Computed values

Crystal; Space group; Case; Method; Remark; Result
hexagonal tantalum ditelluride (TaTe2); P63/mmc, hexagonal; -; PBE+D3(BJ); -; lowest optical phonon frequency at Γ (imaginary shown as negative) 21.22 cm^-1
trigonal ordered Cd0.5Hg0.5Se; P3m1, trigonal; (11-20) in-plane biaxial strain of -1.5%; Stillinger-Weber (force field); -; lowest optical phonon frequency at Γ (imaginary shown as negative) 58.58 cm^-1
Sn3S5Se; -; nanosheet; HSE06@PBE; doubtful; ionization energy 6.89 eV
β-cobalt aluminide; -; -; revTPSS; -; mean atomic volume 11.2 A^3/atom
monoclinic thorium titanate (ThTi2O6); C2/c, monoclinic; uniaxial strain ε = +1% along [010]; DFT (PBEsol); -; "lowest optical phonon frequency at Γ (imaginary shown as negative) 78.56 cm^-1; mean clamped-ion dielectric constant 5.770; n_avg (long-wavelength limit, mean over directions) 2.402"
IrNi2GeSi2; Pm; -; PET-OMat-S (machine-learned potential); without LO-TO splitting; highest optical phonon frequency at Γ 390 cm^-1
orthorhombic ordered Mg0.25Zn0.75O; Pmm2, orthorhombic; uniaxial strain ε = +0.8% along [100]; PBE+U; doubtful; hole effective mass mh* harmonically averaged over directions 0.738 m0
GeSb2STe3; -; nanosheet, +1.5% in-plane uniaxial strain perpendicular to the shortest lattice vector; DFT (PBEsol); doubtful: the k-points may have missed a band edge, or a crossing of bands; hole effective mass mh* harmonically averaged over directions 0.182 m0